Relaxed structures from a DFT study of the etch step HF(g) → F (on 1 La) + H (on 1 OH), with the surface's La-O parted (HF splitting its H-F bond, starting over La and O) on hydroxylated hexagonal La2O3(0001), with 10.0 OH per nm²

They can include metastable forms, forms that only their symmetry keeps from distorting, and reference structures, such as a clean host or a free molecule. Many lattices were held, and may come from another functional. Learned potentials proposed many of the starting structures, and made any amorphous part.

A slab (1 F, 13 H, 36 La and 60 O atoms), relaxed in r2SCAN+rVV10 with the first 45 atoms held:
110
Lattice="11.7859 0 0 -5.893 10.2069 0 0 0 27.5" pbc="T T F"
O 1.963 1.134 6
O 5.891 1.134 6
O 9.82 1.134 6
O -0.001 4.536 6
O 3.927 4.536 6
O 7.856 4.536 6
O -1.966 7.938 6
O 1.963 7.938 6
O 5.891 7.938 6
La -0.001 2.267 6.603
La 3.928 2.267 6.603
La 7.856 2.267 6.603
La -1.965 5.67 6.603
La 1.963 5.67 6.603
La 5.892 5.67 6.603
La -3.93 9.072 6.603
La -0.001 9.072 6.603
La 3.928 9.072 6.603
O 3.926 0 8.106
O 7.855 0 8.106
O 11.784 0 8.106
O 1.962 3.402 8.106
O 5.891 3.402 8.106
O 9.82 3.402 8.106
O -0.002 6.805 8.106
O 3.926 6.805 8.106
O 7.855 6.805 8.106
La 1.96 1.131 9.585
La 5.888 1.131 9.585
La 9.817 1.131 9.585
La -0.005 4.533 9.585
La 3.924 4.533 9.585
La 7.853 4.533 9.585
La -1.969 7.936 9.585
La 1.96 7.936 9.585
La 5.888 7.936 9.585
O -0.004 2.265 10.241
O 3.924 2.265 10.241
O 7.853 2.265 10.241
O -1.968 5.668 10.241
O 1.96 5.668 10.241
O 5.889 5.668 10.241
O -3.933 9.07 10.241
O -0.004 9.07 10.241
O 3.924 9.07 10.241
O 5.905 1.043 12.005
O 1.895 1.163 12.047
O 9.885 1.167 12.042
O 5.889 7.947 11.96
O 3.995 4.565 12.072
O 7.801 4.574 12.112
O -1.947 7.899 12.132
O 1.897 7.878 12.122
O -0.012 4.574 12.243
La 3.932 2.203 12.687
La 7.869 2.213 12.669
La 2.06 5.625 12.747
La 5.884 5.794 12.714
La -0.013 9.077 12.683
La 3.948 9.077 12.726
La 0.006 2.262 12.771
La -2.057 5.652 12.765
La -3.984 9.095 12.763
O 5.749 9.908 14.242
O 5.949 2.738 14.252
O 2.592 3.247 14.3
O 9.253 3.197 14.336
O -4.081 7.199 14.283
O 3.986 7.168 14.292
O 8.132 0.119 14.377
O 3.649 0.205 14.395
H 5.847 3.638 14.658
O -0.031 8.685 15.038
O 1.596 5.811 15.132
O 5.871 5.17 15.192
O -1.774 5.79 15.198
O 0.053 2.434 15.279
La 9.876 1.222 15.627
La 5.856 7.777 15.75
La 5.948 0.78 15.813
La 2.064 1.382 15.8
La 7.995 4.602 15.762
La 3.663 4.66 15.848
La 2.041 7.998 15.897
La -2.083 7.995 15.984
La -0.01 4.645 16.186
O 4.302 2.394 16.738
O -4.167 9.267 16.696
O 7.861 2.377 16.807
O 4.262 9.365 16.822
O 3.884 6.634 17.231
O 7.898 6.45 17.275
O -0.05 6.877 17.313
O 1.952 3.83 17.37
O -1.284 9.764 17.519
O 1.526 9.814 17.481
H 7.828 1.871 17.631
H -4.414 9.638 17.558
H 4.164 2.355 17.691
H 3.805 9.332 17.672
O -0.977 2.545 17.92
H 0.743 9.607 18.015
F 1.21 1.33 18.127
H -0.1 2.041 18.076
H 1.844 3.173 18.07
H -1.935 10.157 18.108
H 3.818 6.673 18.19
H 7.795 6.757 18.18
H -0.049 7.254 18.198
H -1.452 2.523 18.756

A slab (1 F, 13 H, 36 La and 60 O atoms), relaxed in r2SCAN+rVV10 with the first 45 atoms held:
110
Lattice="11.7859 0 0 -5.893 10.2069 0 0 0 27.5" pbc="T T F"
O 1.963 1.134 6
O 5.891 1.134 6
O 9.82 1.134 6
O -0.001 4.536 6
O 3.927 4.536 6
O 7.856 4.536 6
O -1.966 7.938 6
O 1.963 7.938 6
O 5.891 7.938 6
La -0.001 2.267 6.603
La 3.928 2.267 6.603
La 7.856 2.267 6.603
La -1.965 5.67 6.603
La 1.963 5.67 6.603
La 5.892 5.67 6.603
La -3.93 9.072 6.603
La -0.001 9.072 6.603
La 3.928 9.072 6.603
O 3.926 0 8.106
O 7.855 0 8.106
O 11.784 0 8.106
O 1.962 3.402 8.106
O 5.891 3.402 8.106
O 9.82 3.402 8.106
O -0.002 6.805 8.106
O 3.926 6.805 8.106
O 7.855 6.805 8.106
La 1.96 1.131 9.585
La 5.888 1.131 9.585
La 9.817 1.131 9.585
La -0.005 4.533 9.585
La 3.924 4.533 9.585
La 7.853 4.533 9.585
La -1.969 7.936 9.585
La 1.96 7.936 9.585
La 5.888 7.936 9.585
O -0.004 2.265 10.241
O 3.924 2.265 10.241
O 7.853 2.265 10.241
O -1.968 5.668 10.241
O 1.96 5.668 10.241
O 5.889 5.668 10.241
O -3.933 9.07 10.241
O -0.004 9.07 10.241
O 3.924 9.07 10.241
O 1.886 1.143 12.038
O 5.875 1.055 12.017
O 9.893 1.188 12.042
O 5.888 7.919 11.972
O 3.964 4.572 12.116
O 7.783 4.586 12.077
O -1.908 7.877 12.115
O 1.937 7.915 12.111
O 0.003 4.557 12.254
La 3.895 2.209 12.681
La 7.851 2.227 12.691
La 5.884 5.762 12.725
La -3.947 9.06 12.747
La 0.001 9.081 12.663
La 3.973 9.122 12.728
La 0.006 2.248 12.8
La -2.051 5.631 12.756
La 2.039 5.662 12.753
O 5.822 2.828 14.194
O 6.038 9.817 14.241
O 2.463 3.132 14.342
O 9.16 3.291 14.35
O 4.008 7.3 14.291
O 3.618 0.14 14.403
O 8.132 0.287 14.368
O -3.998 7.156 14.375
H 5.897 3.684 14.689
O 0.064 8.676 14.996
O -1.61 5.848 15.113
O 1.762 5.771 15.13
O -0.099 2.3 15.322
O 5.865 5.232 15.268
La 1.929 1.242 15.704
La 5.841 7.854 15.665
La 5.901 0.802 15.76
La 8.102 4.754 15.818
La 9.591 1.431 15.892
La 3.697 4.551 15.855
La 2.091 7.969 15.928
La -1.937 7.997 15.966
La 0.021 4.58 16.159
O 4.133 2.235 16.695
O 7.342 2.563 16.693
O 4.382 9.468 16.807
O -4.104 9.198 16.905
O 3.919 6.593 17.218
O 0.167 6.873 17.234
O -1.916 3.524 17.311
O 1.73 9.966 17.343
O 1.878 3.523 17.422
O -1.105 9.71 17.531
H 3.917 2.299 17.632
H 7.518 2.405 17.628
H 3.854 9.416 17.615
O -3.211 6.416 17.663
H -4.156 9.261 17.864
H 1.027 9.811 17.991
H -1.727 10.152 18.114
H -1.933 3.864 18.218
H 3.9 6.708 18.173
H -3.813 6.949 18.191
H -0.032 6.953 18.174
H 1.825 3.578 18.381
H -2.304 5.918 18.58
F -1.619 5.512 19.231

A slab (1 F, 13 H, 36 La and 60 O atoms), relaxed in r2SCAN+rVV10 with the first 45 atoms held:
110
Lattice="11.7859 0 0 -5.893 10.2069 0 0 0 27.5" pbc="T T F"
O 1.963 1.134 6
O 5.891 1.134 6
O 9.82 1.134 6
O -0.001 4.536 6
O 3.927 4.536 6
O 7.856 4.536 6
O -1.966 7.938 6
O 1.963 7.938 6
O 5.891 7.938 6
La -0.001 2.267 6.603
La 3.928 2.267 6.603
La 7.856 2.267 6.603
La -1.965 5.67 6.603
La 1.963 5.67 6.603
La 5.892 5.67 6.603
La -3.93 9.072 6.603
La -0.001 9.072 6.603
La 3.928 9.072 6.603
O 3.926 0 8.106
O 7.855 0 8.106
O 11.784 0 8.106
O 1.962 3.402 8.106
O 5.891 3.402 8.106
O 9.82 3.402 8.106
O -0.002 6.805 8.106
O 3.926 6.805 8.106
O 7.855 6.805 8.106
La 1.96 1.131 9.585
La 5.888 1.131 9.585
La 9.817 1.131 9.585
La -0.005 4.533 9.585
La 3.924 4.533 9.585
La 7.853 4.533 9.585
La -1.969 7.936 9.585
La 1.96 7.936 9.585
La 5.888 7.936 9.585
O -0.004 2.265 10.241
O 3.924 2.265 10.241
O 7.853 2.265 10.241
O -1.968 5.668 10.241
O 1.96 5.668 10.241
O 5.889 5.668 10.241
O -3.933 9.07 10.241
O -0.004 9.07 10.241
O 3.924 9.07 10.241
O 1.928 1.142 11.958
O 5.898 1.071 12.007
O 9.849 1.131 11.967
O 5.889 7.985 11.982
O -0.016 4.598 12.126
O -1.944 7.909 12.117
O 1.924 7.901 12.108
O 7.822 4.547 12.199
O 3.973 4.552 12.22
La 3.89 2.189 12.693
La 7.895 2.196 12.678
La 0.008 2.258 12.702
La 1.996 5.639 12.723
La -2.015 5.654 12.745
La -3.948 9.102 12.739
La -0.009 9.097 12.688
La 3.935 9.075 12.712
La 5.9 5.823 12.79
O 5.939 2.741 14.224
O 8.147 0.07 14.314
O 3.629 0.165 14.281
O -0.044 0.31 14.261
O 9.665 3.041 14.32
O 2.101 3.076 14.261
O -4.133 7.227 14.289
O 4.1 7.176 14.291
H 5.902 3.618 14.7
O -0.047 8.669 15.012
O -1.71 5.785 15.113
O 1.602 5.824 15.075
O 5.906 5.107 15.287
La 9.862 1.092 15.65
La 3.605 4.586 15.696
La 5.891 0.758 15.811
La 2.01 1.198 15.757
La 8.155 4.498 15.797
La 2.029 7.958 15.912
La 5.884 7.477 15.967
La -2.094 7.946 15.957
La -0.021 4.663 16.327
O 4.199 2.386 16.551
O -4.261 9.175 16.639
O 7.795 2.242 16.667
O -0.098 2.162 16.849
O 4.239 9.183 16.76
O 3.822 6.482 17.203
O 7.864 6.468 17.209
O 0.013 6.918 17.279
H 3.861 2.202 17.444
O -1.463 9.822 17.391
H 7.793 1.804 17.531
O 2.06 4.115 17.475
O 1.474 9.803 17.451
H -4.184 9.371 17.583
H 0.331 1.982 17.701
O -2.078 4.364 17.651
H 3.943 9.098 17.674
H 3.808 0.096 17.957
H 2.134 3.325 18.031
H 3.516 6.103 18.036
H 8.232 6.112 18.027
H 0.743 9.554 18.035
F 2.246 1.357 18.127
H -0.045 7.071 18.228
H 9.689 3.622 18.261

A slab (1 F, 13 H, 36 La and 60 O atoms), relaxed in r2SCAN+rVV10 with the first 45 atoms held:
110
Lattice="11.7859 0 0 -5.893 10.2069 0 0 0 27.5" pbc="T T F"
O 1.963 1.134 6
O 5.891 1.134 6
O 9.82 1.134 6
O -0.001 4.536 6
O 3.927 4.536 6
O 7.856 4.536 6
O -1.966 7.938 6
O 1.963 7.938 6
O 5.891 7.938 6
La -0.001 2.267 6.603
La 3.928 2.267 6.603
La 7.856 2.267 6.603
La -1.965 5.67 6.603
La 1.963 5.67 6.603
La 5.892 5.67 6.603
La -3.93 9.072 6.603
La -0.001 9.072 6.603
La 3.928 9.072 6.603
O 3.926 0 8.106
O 7.855 0 8.106
O 11.784 0 8.106
O 1.962 3.402 8.106
O 5.891 3.402 8.106
O 9.82 3.402 8.106
O -0.002 6.805 8.106
O 3.926 6.805 8.106
O 7.855 6.805 8.106
La 1.96 1.131 9.585
La 5.888 1.131 9.585
La 9.817 1.131 9.585
La -0.005 4.533 9.585
La 3.924 4.533 9.585
La 7.853 4.533 9.585
La -1.969 7.936 9.585
La 1.96 7.936 9.585
La 5.888 7.936 9.585
O -0.004 2.265 10.241
O 3.924 2.265 10.241
O 7.853 2.265 10.241
O -1.968 5.668 10.241
O 1.96 5.668 10.241
O 5.889 5.668 10.241
O -3.933 9.07 10.241
O -0.004 9.07 10.241
O 3.924 9.07 10.241
O 1.936 1.141 11.953
O 5.899 1.075 12.006
O 9.849 1.145 11.967
O 5.885 7.962 11.985
O -0.017 4.581 12.14
O -1.935 7.907 12.09
O 1.925 7.919 12.135
O 7.824 4.543 12.224
O 3.954 4.556 12.193
La 0.002 2.218 12.735
La 3.883 2.197 12.677
La 7.899 2.185 12.697
La 1.988 5.646 12.719
La -2.008 5.675 12.712
La -3.967 9.097 12.736
La -0.023 9.101 12.677
La 5.882 5.801 12.767
La 3.971 9.117 12.755
O 0.113 0.148 14.136
O 5.883 2.763 14.187
O 3.695 0.141 14.266
O 2.072 3.071 14.269
O -4.084 7.148 14.296
O 4.066 7.225 14.301
O 8.156 0.165 14.366
O 9.629 2.996 14.403
H 5.871 3.62 14.691
O -0.001 8.64 15.012
O -1.643 5.795 15.076
O 1.637 5.799 15.083
O 5.853 5.141 15.251
La 1.967 1.119 15.68
La 3.601 4.558 15.74
La 8.126 4.62 15.684
La 5.83 0.76 15.769
La 5.9 7.536 15.899
La 2.077 7.952 15.855
La 9.567 1.244 15.958
La -2.015 7.921 15.99
La -0.008 4.589 16.243
O 4.115 2.336 16.546
O 7.436 2.454 16.625
O -0.048 2.078 16.701
O -4.161 9.116 16.674
O 4.346 9.253 16.693
O 7.858 6.41 17.236
O 3.841 6.533 17.197
O -0.017 6.84 17.278
O 1.708 9.923 17.32
H 3.737 2.113 17.415
O -2.098 3.929 17.442
O -1.344 9.788 17.441
O 2.022 4.129 17.518
H 0.296 1.928 17.596
H 7.508 2.404 17.586
H 4.006 9.099 17.584
H -4.122 9.444 17.585
H 3.876 0.053 17.955
H 2.094 3.314 18.037
H 3.55 6.186 18.048
F 2.228 1.272 18.09
H 1.11 9.837 18.073
H 7.971 6.355 18.189
H 0.013 7.045 18.217
H -2.237 3.981 18.391
